DFT results

hydroxylated (101) face of α-cristobalite SiO₂ with 4.9 OH nm⁻² present as single silanols, band of the symmetric C-H stretch of CH3 bonded to Si (3 modes per cell) at the reacting site before the step O-SiMe3* + Al2Me6 → O-Al2Me5* + SiMe4 (earlier: SiMe3(NMe2) binds at O-H and loses NMe2 as HNMe2), cell covering 1.6 square nanometres
functional: r²SCAN+rVV10
remark: not checked against measurements
IR intensity per cell from the dynamic dipole normal to the surface: 2.2 km/mol